Formula & Space group & System & Functional & Result \\
\hline
Co4Cu3Al7 & P3m1 & -1.6% uniaxial strain along [11-20] & MACE-MPA-0 (machine-learned potential) & average volume per atom 13 Å^3/atom \\
Zn2SeTe & P-4m2, No. 115 & +2% strain along [110], no Poisson relaxation & PET-MAD-S 1.6+D3(BJ) (machine-learned potential) & strain energy 2.264 meV atom⁻¹; axial stress under uniaxial loading (tensile positive) 1.475 GPa \\